DFT results

## Ru<sub>2</sub>CeSi<sub>2</sub> (space group I4/mmm)
PBE+D3 results
unit cell dimension a: 4.158 angstrom
length of lattice vector c: 9.576 angstrom
measured: a = 4.192, c = 9.78 Å (ThCr2Si2 type)